Calculated properties

Q: What does RPBE give for O diffusion along the Σ13 (510)[001] symmetric tilt grain boundary in fcc Cu (remark: the same calculation in r2SCAN missed its lab check)?
A: The segregation energy from its most stable site in bulk Cu (negative if bound) is -1.13 eV.